DFT results

Crystal	Symmetry	System	Theory	Remark	Result
C15H10O2	P-1, #2	-	r²SCAN	-	computed smallest direct gap 1.892 eV
Ni4Zr3Ge2Si2	Immm, #71	-	PBEsol	without LO-TO splitting	highest zone-center phonon 405 cm⁻¹
Rh2Y5O12	C2/m, #12	at p = 16 GPa	PBEsol	-	density of states within about 0.4 eV of the Fermi level 0.431 states/eV per atom; spin polarisation near the Fermi level -17.63 %
MnFe3PtNi	Pmm2	at 2.5 GPa	PBEsol	doubtful	density of states within about 0.2 eV of the Fermi level 0.935 states/eV per atom; spin polarisation near the Fermi level -12.88 %; largest spin moment on one atom 2.600 μB
Sc6RuTe2	P-62m	-2.25% uniaxial strain along [1-100], other dimensions held	rSCAN	doubtful: the cells may differ in a second way, such as a distortion that only some of them made, so their differences needn't come from the stated change	density of states within about 0.2 eV of the Fermi level 0.911 states/eV per atom
SeOCl2	P21/m, #11	-	HSE06+D3(BJ)	-	computed band gap 4.04 eV
CaTe2O5	C2/c, #15	-	r2SCANh	-	computed smallest direct gap 4.346 eV
AuK3S2	R32, #155	-	MACE-MPA-0 (machine-learned potential)	-	lowest optical phonon at the zone centre (negative if imaginary) 31.30 cm⁻¹
ordered LiCl0.5I0.25Br0.25	I-4, #82	-	HSE06	-	volume 24.4 Å³ per atom
AlIn2N2Sb	P3m1, #156	-	HSE06	doubtful: it includes the strain energy of another functional's geometry	formation energy -0.10 eV per atom
ordered Zn0.5Hg0.5S0.25Se0.5Te0.25	Amm2, #38	same cell size and shape as Zn2Cd2SSe2Te	B1WC	doubtful: the run may have ended in a false, metastable or unconverged electronic or spin state	onset of strong absorption (10 per μm) 2.010 eV; reflectance at 589 nm 30.60 %; refractive index at 589 nm 3.361; extinction coefficient at 589 nm 0.595; refractive index at 193 nm 2.008; extinction coefficient at 193 nm 1.728
C7H3ClN2O2	P-1, #2	-	HSE06+D3(BJ)	-	computed band gap 3.80 eV
Sr2RuAlO6	Fm-3m	-	r²SCAN	not the ground state	volume 11.4 Å³ per atom
CuHfGe	P63/mmc, #194	-	LDA	-	volume 15.2 Å³ per atom
PbNiK2O4	P2/m, #10	-	HSE06	-	volume 14.0 Å³ per atom
CoCu3	Pm-3m	spins up-up-down-down	HSE06	-	largest spin moment on one atom 1.942 μB